Computed values

oxygen interstitial in low-density a-InGaZnO₄ with a density of 4.75 g cm⁻³, site relaxing to an O–O peroxide dimer in the 0 charge state, with neighbors Ga at 1.91 Å and Zn at 2.03 Å on one end, Ga at 1.89 Å and Zn at 2.20 Å on the other by HSE06 (relaxed in HSE06) (remark: a learned potential made the glass; not checked against measurements, and a related check on crystals missed; the RPA puts such levels lower in energy; one site in one model) => (0/-2) charge transition level below the CBM 1.02 eV